Computed values

HSE06 ΔSCF predicts that an Al atom (bonded to 4 O at 1.74 to 1.80 Å; 4.5 Å into the amorphous Al2O3 from the SiO2/Al2O3 interface nearest the channel's lower face) in a stack of Al2O3/SiO2 bilayer on (001) silicon (remark: atoms' shifts narrowly missed their lab check; one small model of the interface; the frozen core made Al's shifts 12% off in test molecules) has a core-level Al 2p binding-energy shift (relative to the mean line inside the amorphous Al2O3) of -0.41 eV. transition-state theory on rev-vdW-DF2//r2SCAN+rVV10 predicts that the reaction MoCl5 → MoCl4* + Cl* at a full inhibitor layer of acetylacetone (enol) (bound by Hacac → C5H7O2* + ½ H2; 2.7 per nm²), less one molecule per cell, on bare tungsten(110) (1.48 nm² cell, gas at 10 Pa) (remark: not checked against measurements; from a constrained structure, not a true saddle; its electronic state is in doubt; other bonds change too; the product can fall back, so it assumes a further step that takes 1 s; with estimated vibrations) has a log10 of the net rate per site in s⁻¹, ignoring competing reactions (250 °C) of -0.4, a log10 of the net rate per site in s⁻¹, ignoring competing reactions (400 °C) of -0.1 and a log10 of the net rate per site in s⁻¹, ignoring competing reactions (550 °C) of 0.1.